First-principles data

1. interstitial H in amorphous Al-Sn-Zn oxide (Al:Sn:Zn = 1:2:4), mean over 3 sites with 2 Sn + 1 Zn around the hydroxyl's O: hybrid DFT (HSE06) (remark: a learned potential made the glass; not checked against measurements) E_a,min (single proton hop to another O, q = +1) 0.53 eV